crystal, space group, method, calculated energy gap [eV]
rubidium potassium magnesium bromide RbK2MgBr5, "Immm, no. 71", r²SCAN+rVV10, 4.41
nickel rhodium selenide Ni2RhSe6, "C2/m, no. 12", r²SCAN+rVV10, 0.00
Zn2SeS, "P-4m2, no. 115", GW (G0W0@r²SCAN), 3.09
intermetallic NiPd3Pt4, "C2/m, no. 12", HSE06, 0.00